Computed values

| Compound | System | Method | Remark | Result |
|---|---|---|---|---|
| polar orthorhombic (Pca21) Hf0.5Zr0.5O2 with Si on 6.25% of the cation sites | clamped to the polar phase's (001) plane at -2% biaxial strain, in its own lowest orientation, one quasi-random Hf15Zr15Si2O64 cell | r2SCAN+rVV10 | - | effective coordination number around Si 4.9; mean interatomic distance from Si to its bonded neighbors 1.773 Å; effective coordination number around Hf 6.6; mean interatomic distance from Hf to its bonded neighbors 2.112 Å; effective coordination number around Zr 6.6; mean interatomic distance from Zr to its bonded neighbors 2.126 Å |
| monoclinic (P21/c) HfO2 with Si on 6.25% of the cation sites | clamped to the polar phase's (111) plane at -1% biaxial strain, in its own lowest orientation, one quasi-random Hf30Si2O64 cell | r2SCAN+rVV10 | the monoclinic phase is strongly distorted | effective coordination number around Si 4.9; mean interatomic distance from Si to its bonded neighbors 1.744 Å; effective coordination number around Hf 6.2; mean interatomic distance from Hf to its bonded neighbors 2.107 Å; effective coordination number around O 3.0; mean interatomic distance from O to its bonded neighbors 2.066 Å |
| polar orthorhombic (Pca21) ZrO2 with Si on 6.25% of the cation sites | clamped to the polar phase's (001) plane at +1% biaxial strain, in its own lowest orientation, one quasi-random Zr30Si2O64 cell | r2SCAN+rVV10 | the best-oriented polar phase is strongly distorted | effective coordination number around Si 4.8; mean interatomic distance from Si to its bonded neighbors 1.734 Å; effective coordination number around Zr 6.3; mean interatomic distance from Zr to its bonded neighbors 2.133 Å; effective coordination number around O 3.0; mean interatomic distance from O to its bonded neighbors 2.085 Å |
| monoclinic (P21/c) Hf0.5Zr0.5O2 with Al on 6.25% of the cation sites, Si on 3.12% of the cation sites and compensating vacancies on 1.56% of the O sites | stress-free, one quasi-random Zr15Hf14Al2SiO63 cell | r2SCAN+rVV10 | - | effective coordination number around Si 4.0; mean interatomic distance from Si to its bonded neighbors 1.670 Å; effective coordination number around O 3.1; mean interatomic distance from O to its bonded neighbors 2.077 Å |